First-principles data

| crystal | space group | theory | DOS at EF [per eV per atom] |
|---|---|---|---|
| Ca2InLaTe4 | P2/m, no. 10 | r2SCAN+rVV10 | 0.035 |
| ScCo3Si2 | C2/m | DFT (r2SCAN) | 0.42 |
| AuHf2Pt3 | P4mm, no. 99 | DFT (r2SCAN) | 0.27 |
| CoMn6Ni | P4/mmm, no. 123 | DFT (r2SCAN) | 0.37 |
| Ni8PtW2 | C2/m, no. 12 | DFT (r2SCAN) | 0.74 |
| Ni2Se4W | I-42m, no. 121 | r2SCAN+rVV10 | 0.58 |
| Th2Ni17-type Lu2Fe17 | P63/mmc | DFT (r2SCAN) | 0.53 |
| W7Mo4Cr | P1 | DFT (r2SCAN) | 0.45 |